1. VMo₂O₆ (P4₂/mnm, tetragonal): r²SCAN+U formation energy -2.2 eV per atom
2. Ni₂ZrGe (P2₁/c, monoclinic): r²SCAN formation energy -0.6 eV per atom
3. BaLaSmCuO5 (Cmmm): Boltzmann equation in r²SCAN+rVV10 (remark: without scattering by spins) ratio of the best direction's lattice thermal conductivity to the worst's at 300 K by the Boltzmann equation in r2SCAN 1.25, lattice thermal conductivity in its worst direction at 300 K by the Boltzmann equation in r2SCAN 3.22 W/(m K), mean lattice thermal conductivity at 300 K by the Boltzmann equation in r2SCAN 3.58 W/(m K)
4. CaTi₂O₄ (Cmcm, orthorhombic): r²SCAN+rVV10 plasma frequency along a 2.74 eV, plasma frequency along b 1.00 eV, plasma frequency along c 1.97 eV, highest plasma frequency of any direction 2.74 eV
5. In₂ZrF₆ (P-3m1, trigonal): HSE06+D3 highest vibration at Γ, without the longitudinal shift, in HSE06 610 cm⁻¹, scattering efficiency of the strongest Raman line above 50 cm⁻¹ in HSE06 7578.7 10⁻⁹ per cm and steradian, share of the strongest Raman line in the spectrum's area, in HSE06 94 %, scattering efficiency of all the Raman lines above 50 cm⁻¹, longitudinal ones aside, in HSE06 8033.0 10⁻⁹ per cm and steradian, frequency of the strongest Raman line in HSE06 84 cm⁻¹
6. HfPt₃ (Pmmn, orthorhombic): r²SCAN calculated band gap 0.0 eV
7. Ni₃O₄ (Cmmm, orthorhombic): r²SCAN+U (remark: without scattering by spins) lattice thermal conductivity along a at 300 K by the Boltzmann equation in r2SCAN+U 17.40 W/(m K), lattice thermal conductivity along b at 300 K by the Boltzmann equation in r2SCAN+U 18.24 W/(m K), lattice thermal conductivity along c at 300 K by the Boltzmann equation in r2SCAN+U 35.57 W/(m K), lattice thermal conductivity in its best direction at 300 K by the Boltzmann equation in r2SCAN+U 35.57 W/(m K), mean lattice thermal conductivity with one isotope of each element at 300 K by the Boltzmann equation in r2SCAN+U 24.69 W/(m K)
8. Li₃CuO₃ (P4₂/mnm, tetragonal): r²SCAN+U formation energy -1.6 eV per atom